DFT results

According to r²SCAN+rVV10, orthorhombic Sn2(BF4)F3 (Pnma) has a depth of the self-trapped hole's level of 3.08 eV and a hole self-trapping energy of 1.244 eV.
At the DFT (r2SCAN) level, orthorhombic KSCN shows a depth of the self-trapped hole's level of 0.97 eV and a hole self-trapping energy of 0.30 eV.
According to DFT (r2SCAN), monoclinic Ba2SiTe4 (P21/m) has a depth of the self-trapped hole's level of 0.96 eV and a hole self-trapping energy of 0.167 eV.
At the DFT (r2SCAN) level, hexagonal La3BeScS7 (P63) shows a depth of the self-trapped hole's level of 0.80 eV and a hole self-trapping energy of 0.05 eV.
At the r²SCAN+rVV10 level, BaSnO2 (Pmmn) shows a depth of the self-trapped hole's level of 0.46 eV and a hole self-trapping energy of 0.172 eV.
According to DFT (r2SCAN), monoclinic BaW2O6 (C2/m) has a depth of the self-trapped hole's level of 1.51 eV and a hole self-trapping energy of 0.698 eV.
At the DFT (r2SCAN) level, monoclinic Mg4ZnO5 (C2/m) shows a depth of the self-trapped hole's level of 1.63 eV and a hole self-trapping energy of 0.563 eV.
At the DFT (r2SCAN) level, K2MgSiO4 (Pca21) shows a depth of the self-trapped hole's level of 2.17 eV and a hole self-trapping energy of 0.85 eV.